At the DFT (r2SCAN) level, N on O's site next to N on O's site in anatase TiO2 (space group I41/amd) (charge +2) (remark: such values missed their lab check, which had only other elements) shows an initial-state Ti 2p core-level binding-energy shift relative to the perfect crystal, averaged over 2 atoms 2.0 Å from the defect center of -0.60 eV and an initial-state Ti 2p core-level binding-energy shift relative to the perfect crystal, averaged over 2 atoms 3.3 Å from the defect center of -0.03 eV.